Calculated properties

* SiH₂SiH₂* → 2 SiH₂* on Si-terminated NiSi₂(111): r²SCAN+rVV10//rev-vdW-DF2 (remark: not checked against measurements) reaction energy for separately adsorbed reactants and products 0.40 eV
* clean Si0.5Ge0.5(001)-2×1, band of the Ge-H stretch of GeH3 bonded to Si (one mode per cell) at the reacting site after the step GeH4(g) → GeH3* + H* (at the two atoms of one dimer (bare Si and bare Si)), computational cell 2.5 nm² in area: GGA-PBEsol (remark: not checked against measurements; the product may have lower forms) per-cell infrared absorption intensity for light polarized normal to the surface 5.0 km/mol
* hexagonal Li₂Ni₁₂P₇ (#174), r²SCAN geometry: r²SCAN resistivity–mean free path product for transport along a, constant-λ approximation 25.4 ×10⁻¹⁶ Ω m², ρλ along the c axis at constant λ 11.9 ×10⁻¹⁶ Ω m², resistivity-mean free path product ρλ in the constant-λ approximation (from the orientationally averaged conductivity) 18.5 ×10⁻¹⁶ Ω m²
* cubic CdTe (#216), Co substituting for Cd at the (111) coherent twin boundary, rotational twin, charge state 0: r²SCAN (remark: not checked against measurements) segregation energy at the site closest to the fault plane (negative = bound) 0.019 eV, ΔE_seg (most favorable site near the fault, negative = segregation favored) 0.001 eV, change in fault energy per 1% of sites, estimated for a dilute random solid solution 0.1 mJ/m²
* 5-layer stack of MoS2 in AbA CaC BcB CaC AcA stacking, stacking written from the bottom layer up, anion sites capitalized: optB86b-vdW (remark: not checked against measurements) valence band maximum with respect to the top-surface vacuum level -5.515 eV, energy of the conduction band bottom with the top-side vacuum level set to zero -4.540 eV
* surface-bound atomic fluorine on copper (111), 5 F* per cell, areal density 9.9 nm⁻², weakest-binding F at its minimum-energy site, other F* staying adsorbed: rev-vdW-DF2 Δr_max of the host atoms (due to all F in the cell) 0.09 Å, E_strain of the host lattice (whole cell, due to all F atoms) 0.15 eV
* amorphous SiO₂ with 4.1×10¹⁴ OH/cm², GeCl4 adsorbed, 1.45 nm² of surface per supercell: r²SCAN+rVV10 (remark: not checked against measurements; one patch of a glass that a learned potential made; the reference surface relaxed to a lower form; the slab has a lower form) molecular adsorption energy, E(surface + molecule) − E(surface) − E(molecule) -0.61 eV
* hydrogen transfer from adsorbed CH₂OH to the Si-terminated (101̄1) surface of hexagonal MoSi₂ to form adsorbed CHOH: harmonic transition-state theory on RPBE//rev-vdW-DF2 (remark: the surface itself rearranges) log10 of the forward rate constant in s⁻¹ at 200 °C 5.3, log10 of the forward rate constant in s⁻¹ at 300 °C 6.8, log10 of the forward rate constant in s⁻¹ at 400 °C 7.8
* m-HfO₂, fluorine–nitrogen defect pair (F_O–Nᵢ), lowest-energy configuration for each charge state: HSE (remark: the pair may not be bound; not checked against measurements) relaxation volume for q = +2, E_F at the VBM 3.5 Å3, ΔV_rel (q = +2, E_F = E_C) 3.6 Å3, biaxial strain coefficient of the formation energy ((001) plane, tensile strain positive) in charge state +2, Fermi energy at the valence-band maximum -53 meV/%, first derivative of the defect formation energy with respect to tensile strain, [100] uniaxial stress, q = +2, Fermi level pinned at the top of the valence band 28 meV/%
* perovskite SrTiO₃ with 3 Sr replaced by Ba in a supercell of 4 formula units, lowest arrangement found, (001) film at +3% biaxial strain, space group Pmm2, pseudocubic axes a ≤ b: GGA-PBEsol (remark: not checked against measurements; for one orientation of the dopants) cell length a 4.085 Å, lattice parameter b 4.085 Å, lattice constant c 3.868 Å, volume per f.u. 64.54 Å3, mean angle subtended at a shared anion by adjacent octahedral cations 169.9 °
* Rh(211) slab with a SiCl adsorbate layer, slab area 1.07 × 10⁻¹⁴ cm² per cell: optB88-vdW//rev-vdW-DF2 integral formation energy per adsorbate at 0.9 nm⁻² coverage, vs. SiH₄(g), HCl(g) and H₂(g) -3.52 eV, integral formation energy per adsorbate at 2.8 nm⁻² coverage, vs. SiH₄(g), HCl(g) and H₂(g) -3.51 eV, integral formation energy per adsorbate at 3.7 nm⁻² coverage, vs. SiH₄(g), HCl(g) and H₂(g) -3.37 eV, integral formation energy per adsorbate at 5.6 nm⁻² coverage, vs. SiH₄(g), HCl(g) and H₂(g) -3.12 eV, integral formation energy per adsorbate at 7.5 nm⁻² coverage, vs. SiH₄(g), HCl(g) and H₂(g) -2.99 eV, integral formation energy per adsorbate at 9.4 nm⁻² coverage, vs. SiH₄(g), HCl(g) and H₂(g) -2.74 eV
* Ti5Si3 (P63/mcm), dissolved Cu, rich limits set by the pure elements or spontaneous vacancies, ignoring other compounds: RPBE on r²SCAN geometries (remark: not checked against measurements) Ti-rich equilibrium activation enthalpy of interstitial diffusion, with its most stable site as the zero of energy 1.51 eV, Si-rich equilibrium activation enthalpy of interstitial diffusion, with its most stable site as the zero of energy 1.16 eV
* substitutional Cl at a top-layer Al site of the Al-terminated RuAl(100) surface: rev-vdW-DF2 (remark: metastable, as the impurity lies over 1 eV lower away from the site) signed vertical distance of Cl above the clean slab's top atoms 0.13 Å, Cl off-centering distance 0.13 Å, shortest d(Cl–Ru) 2.40 Å, Bader charge on Cl -0.47 e, maximal displacement magnitude among host atoms 0.15 Å
* gas-phase reaction Cu(hfac)2(thf) → Cu(hfac)2 + THF, hfac: hexafluoroacetylacetonato, thf: tetrahydrofuran: a collision-limit estimate on r²SCAN-D4//PBE0-D3(BJ) (remark: not checked against measurements) log10 of the upper-bound first-order rate constant (s⁻¹) in the high-pressure limit at 200 °C 12.2
* fcc Ir (#225), migration of the iridium vacancy, path: a nearest-neighbour hop: r²SCAN migration energy ΔE_m 2.66 eV
* AlN(0001), with NH2 on three in four of the top Al atoms and NH3 on the rest, etch step *Al + *NH2 + HI(g) → *Al-I + NH3(g) (HI turning NH2 into NH3), 1.00 nm² cell: HSE06-D3(BJ)//r²SCAN+rVV10 (remark: one edge is a state of the slab's back; the polar slab has an unscreened field) calculated E_g of the thin slab before reaction, surface states included 3.42 eV, vacuum-referenced highest occupied eigenvalue of the slab prior to the step -5.89 eV, lowest unoccupied level of the slab relative to the vacuum level before reaction -2.47 eV